PBEsol on HSE06 geometries predicts that the (In_Si–Siᵢ) defect complex in elemental silicon (charge 0, spin 1/2, about Cs symmetry, nucleus: Si with 4 Si at 2.36 to 2.37 Å, 4.35 Å from the atom with the most spin, mean of 2 alike) (remark: probably depends on the cell's size; the isotropic part lacks core polarization) has an isotropic ²⁹Si hyperfine coupling a of -53.4 MHz and an axial ²⁹Si hyperfine coupling b (A∥ = a + 2b) of -0.61 MHz.